Calculated properties

- BN (0001) [P6$_3$/mmc]/ML MoSe$_2$ stack: r2SCAN+rVV10 (remark: this method missed its lab check) out-of-plane static dielectric constant of the film 3.25
- Mg(OH)$_2$ (0001) [P$\bar{3}$m1]/WSi$_2$ (001) [I4/mmm] stack: r2SCAN+rVV10 (remark: this method missed its lab check) out-of-plane static dielectric constant of the film 4.05
- ScAlN$_2$ (110) [Pmc2$_1$]/FeCo (110) [Pm$\bar{3}$m] stack: r2SCAN+rVV10 (remark: this method missed its lab check) out-of-plane static dielectric constant of the film 10.3
- YF$_3$ (010) [Pnma]/RuAl (100) [Pm$\bar{3}$m] stack: r2SCAN+rVV10 (remark: this method missed its lab check) out-of-plane static dielectric constant of the film 8.95
- LaScO$_3$ (111) [Pnma]/Mo$_2$N (101) [I4$_1$/amd] stack, which rearranged: r2SCAN+rVV10 (remark: this method missed its lab check) out-of-plane static dielectric constant of the film 29.6
- HfO$_2$ (110) [Pca2$_1$]/Ag (110) [Fm$\bar{3}$m] stack: r2SCAN+rVV10 (remark: this method missed its lab check) out-of-plane static dielectric constant of the film 20.9
- BN (110) [F$\bar{4}$3m]/ML SnS$_2$ stack: r2SCAN+rVV10 (remark: this method missed its lab check) out-of-plane static dielectric constant of the film 7.13
- SiO$_2$/Si (100) stack, model with a dimer: r2SCAN+rVV10 (remark: not checked against measurements) out-of-plane static dielectric constant of the film 3.75
- Fm-3m ZrO2(111) on monolayer WS2: r2SCAN+rVV10 (remark: it rests on a soft mode; this method missed its lab check) out-of-plane static dielectric constant of the film 37.4
- R-3m YOF(01-12) on P-6m2 WN(0001): r2SCAN+rVV10 (remark: this method missed its lab check) out-of-plane static dielectric constant of the film 12.1
- ZrO$_2$ (11$\bar{1}$) [P2$_1$/c]/Nb (100) [Im$\bar{3}$m] stack: r2SCAN+rVV10 (remark: this method missed its lab check) out-of-plane static dielectric constant of the film 19.4
- YScO$_3$ (110) [Pnma]/Ru (10$\bar{1}$1) [P6$_3$/mmc] stack: r2SCAN+rVV10 (remark: this method missed its lab check) out-of-plane static dielectric constant of the film 24.2
- Si$_2$N$_2$O (110) [Cmc2$_1$]/Mo (100) [Im$\bar{3}$m] stack: r2SCAN+rVV10 (remark: this method missed its lab check) out-of-plane static dielectric constant of the film 5.94
- Pnma SrZrO3(001) on Pm-3m FeCo(110): r2SCAN+rVV10 (remark: it rests on a soft mode; this method missed its lab check) out-of-plane static dielectric constant of the film 31.9
- SiO$_2$ (001) [P4$_1$2$_1$2]/Ta (100) [Im$\bar{3}$m] stack: r2SCAN+rVV10 (remark: this method missed its lab check) out-of-plane static dielectric constant of the film 3.88
- Ga$_2$O$_3$ (0001) [R$\bar{3}$c]/Ti (0001) [P6$_3$/mmc] stack, which rearranged: r2SCAN+rVV10 (remark: this method missed its lab check) out-of-plane static dielectric constant of the film 17.8
- YF$_3$ (010) [Pnma]/WSi$_2$ (101) [I4/mmm] stack: r2SCAN+rVV10 (remark: this method missed its lab check) out-of-plane static dielectric constant of the film 8.95
- SiO$_2$ (101) [P4$_1$2$_1$2]/WN (0001) [P$\bar{6}$m2] stack: r2SCAN+rVV10 (remark: this method missed its lab check) out-of-plane static dielectric constant of the film 4.08
- BN (0001) [P6$_3$/mmc]/Ir (111) [Fm$\bar{3}$m] stack: r2SCAN+rVV10 (remark: this method missed its lab check) out-of-plane static dielectric constant of the film 3.25
- P-1 HfZrO4(001) on Im-3m Nb(100): r2SCAN+rVV10 (remark: this method missed its lab check) out-of-plane static dielectric constant of the film 15.4
- Cm ScAl3N4(010) on monolayer MoSe2: r2SCAN+rVV10 (remark: this method missed its lab check) out-of-plane static dielectric constant of the film 9.16
- AlN (10$\bar{1}$0) [P6$_3$mc]/HfN (100) [Fm$\bar{3}$m] stack: r2SCAN+rVV10 (remark: this method missed its lab check) out-of-plane static dielectric constant of the film 7.89
- HfO$_2$ (100) [Pca2$_1$]/MoO$_2$ (001) [P4$_2$/mnm] stack: r2SCAN+rVV10 (remark: this method missed its lab check) out-of-plane static dielectric constant of the film 18.5
- CaF$_2$ (111) [Fm$\bar{3}$m]/graphene stack: r2SCAN+rVV10 (remark: this method missed its lab check) out-of-plane static dielectric constant of the film 6.91